First-principles data

Y3Lu5O4 (C2) was studied in DFT-r2SCAN, where its mean distance d_avg of the 3 nearest atoms from the Lu site equals 2.361 angstrom.